Calculated properties

| compound | space group | case | functional | surface energy σ [J m⁻²] | experiment |
|---|---|---|---|---|---|
| Pd2Pt4Ge3 (palladium platinum germanide) | Amm2 | (010) surface plane, thickness t = 5.8 Å | LDA | 1.77 | - |
| (001)-oriented rock salt tantalum(IV) carbide surface | - | thickness t = 8.9 Å | MACE-MPA-0 (machine-learned potential) | 1.93 | TaC (phase not stated): mean surface energy = 1.29 J/m² (1373 K) |